DFT results

r²SCAN0 run on ScGaNb2O8 in P-1, +4.5% biaxial strain in the (010) plane finished: calculated bandgap = 5.4 eV
GGA-PBEsol run on Ba2FeTaO6 in P4/mmm, +0.8% biaxial strain in the (001) plane (remark: not the ground state) finished: calculated bandgap = 0.0 eV